Rb4EuCl6 in R-3c; PBE+U; volume: 36 Å³ per atom
InGaSe3 in P63/mmc; DFT-r2SCAN; volume: 25 Å³ per atom
Heusler MnNi2Ge in Fm-3m, -1.5% uniaxial strain along [001]; PET-OMat-S (machine-learned potential); volume: 12 Å³ per atom
Mg3Cu2O4Cl2 in I4/mmm, at 6 GPa; PET-OMAD-S (machine-learned potential); volume: 12 Å³ per atom
RuO4 in C2/c, (100) biaxial strain, ε = +1.5%; DFT (LDA); volume: 13 Å³ per atom
Cd4Hg4Te7Se in P3m1, (10-10) biaxial strain, ε = +2.4%; SevenNet-l3i5 (machine-learned potential); volume: 37 Å³ per atom
GeSi3 in R-3m; MACE-MPA-0 (machine-learned potential); volume: 21 Å³ per atom
InY2AlN4 in P3m1, ordered, space group P3m1, 20% unlike pairs; DFT-PBEsol; volume: 15 Å³ per atom
ThSbTe in P4/nmm; DFT-r2SCAN; volume: 30 Å³ per atom
Ta2NbN3 in Pmm2, +3% uniaxial strain along [010]; PET-OMat-S (machine-learned potential); volume: 12 Å³ per atom
SnGeSi2O8 in Pm, -1.5% biaxial strain in the (001) plane; r2SCAN+D3(BJ)-ATM; volume: 9 Å³ per atom
HfSnO4 in Cmmm, (010) biaxial strain, ε = +1.6%; DFT-PBEsol; volume: 13 Å³ per atom